Calculated properties

Calculations on DyCoSi in Pnma with r2SCAN (remark: 4f moments left out) yield a saturation magnetization of 0.00 T, a magnitude of the spin polarisation of the Fermi-level density of states of 0.00 % and a magnetic energy difference ΔE = E_other − EFM (lowest-energy other order) of -31 meV per magnetic atom. Calculations on the sulfur interstitial (S(i)) in HfZr2C2 in C2/c with r2SCAN yield a S–host binding energy for a single guest atom of 3.28 eV, an excess volume of the cell with one added S atom over the pristine cell of 10.0 Å³ and a change in total magnetic moment of the cell on adding one S atom of 0.00 μB. Calculations on W2Si (101) in Fddd with PET-MAD yield a MLIP molecular adsorption energy of H2O (MLIP-relaxed structures) of -1.09 eV. With r²SCAN+U, we obtain for CaMn3(P2O7)2 in P21/c (remark: the magnetic order is undecided) a maximum local magnetic moment of 4.27 μB, a saturation magnetization of 0.22 T and a magnetic energy difference ΔE = E_other − EFM (lowest-energy other order) of -4 meV per magnetic atom. With r²SCAN+rVV10, we obtain for Eu3InO in Pm-3m an E_form of -1.57 eV per atom. Calculations on Zr3InC (110) in Pm-3m with r2SCAN yield a surface energy of 2.07 J m⁻². Calculations on BaCaSn in Pnma with HSE06 yield a valence band complexity factor Nv*K* from HSE06 of 3.7, a HSE06 hole effective mass along the lightest direction of 0.41 m_e, a HSE06 hole effective mass along the heaviest direction of 11.03 m_e, a HSE06 minimum direct VB1–VB2 splitting near the VBM of 0.06 eV, an assured hole Fermi surface complexity factor (HSE06) of 3.7 and an assured hole density-of-states effective mass (HSE06) of 1.56 m_e. With r2SCAN, we obtain for YNbN2 (102) in Pnma a vacuum work function of 2.33 eV. With HSEsol, we obtain for In15AlTe8S16 in Cm an average volume per atom of 30.7 Å^3/atom. With B3LYP, we obtain for BaCa7Zn24O32 in P1 (no spin) an E_form of -1.95 eV per atom. With r²SCAN+rVV10, we obtain for AcIr2In2 in I4/mmm a shear elastic modulus of 24 GPa and a Young modulus of 69 GPa. Calculations on Sr2TaO3N in Immm with HSE06 yield a computed energy gap of 1.82 eV.